Within DFT-PBEsol, Cu-site Li in CuBa2HgO4 (P4/mmm, tetragonal) (1 in 4) is found to have a DOS within ~0.4 eV of E_F of 0.086 states/eV per atom.

Ta substituting for Nb in NbSi3C4 (P3m1) (1 in 4) was studied in r²SCAN+rVV10, where its DOS within ~0.4 eV of E_F equals 0.216 states/eV per atom.

gamma-MoC was studied in optB86b-vdW, where its DOS within ~0.4 eV of E_F equals 0.226 states/eV per atom.

Within DFT-PBEsol, In-site Zn (6-fold site) in In5AgS8 (F-43m, cubic) (20% Zn) is found to have a DOS within ~0.4 eV of E_F of 0.310 states/eV per atom.